Computed values

compound & space group & functional & remark & alloy formation enthalpy from the P-3m1 parent compounds Ba3ZrTi2O9 and Sr3ZrTi2O9 [meV per atom] \\
\hline
trigonal BaSr2ZrTi2O9 & P-3m1, trigonal & MACE-MPA-0+D3(BJ) (machine-learned potential) & doubtful: the cell and its end members may not have kept one structure & 5.122 \\